Computed values

| Crystal | Case | Functional | Remark | in-plane IR intensity per cell (x + y) [km/mol] |
|---|---|---|---|---|
| amorphous SiO₂ slab bearing 4.1 OH per square nanometer of surface | band of the antisymmetric Si-O stretch of O bonded to two Si (mixed with the Si-O stretch of OH bonded to Si; bend of OH bonded to Si; the lower in wavenumber of 2 such; 2 modes per cell) at the reacting site after the step O-H* + O-Si(nPr)Cl2* → (O)2Si(nPr)Cl* + HCl (earlier: Si(nPr)Cl3 binds at O-H and loses Cl as HCl), cell area 1.5 nm² | DFT-PBEsol | not checked against measurements; one small patch, and a learned potential made the glass; the product may have lower forms; rough, from few k-points | 440 |